r2SCAN+rVV10 predicts that the PdCu3 (110)/Bi12SiO20 (110) interface (remark: this method failed a lab check: work of separation) has a separation work of 1.21 J/m2. r2SCAN+rVV10 gives the Ir4Si5 (001)/WC (10-10) interface, coincidence cell 3 a separation work of 3.65 J/m2, a smallest cross-interface atomic separation of 1.85 Å and a contact potential difference Φ(film) − Φ(substrate) of -0.336 eV.